Calculated properties

Mo₅Mn₃ (space group P4/mmm) by r²SCAN (remark: doubtful) => ρ 8.999 g cm⁻³, ⟨dNN⟩ 2.652 Å, a 3.127 Å, cell length c 12.16 Å, average Mo-site bond length (first coordination sphere) 2.838 Å
MgZn5S4Se2 (space group P3m1) by HSE06 => calculated band gap 2.71 eV
CdHg₃MgSe₅ (space group Imm2), under 4.5 GPa pressure by r2SCAN+D4 => E_onset (α = 10 μm⁻¹) 2.165 eV, optical reflectivity at a wavelength of 589 nm 26.03 %, refractive index at 589 nm 3.015, extinction coefficient at 193 nm 1.636
CoPdO3 (space group R3c) by r²SCAN => cell volume per atom 9.9 Å^3/atom
Sc2LiAgTe4 (space group Ima2) by PBEsol => formation energy per atom -0.95 eV per atom
BaBi₂Al₂O₇ (space group R32) by PBEsol (remark: doubtful) => hole effective mass (harmonic mean over directions) 1.634 m0
BaSrSc2F10 (space group C2) by LDA => calculated band gap 6.33 eV
Ba₂MgSeO₆ (space group Fm-3m) by sX-LDA => optical reflectivity at a wavelength of 589 nm 11.28 %, refractive index at 589 nm 2.012, extinction coefficient at 589 nm 0.000, refractive index at 193 nm 2.057, extinction coefficient at 193 nm 0.039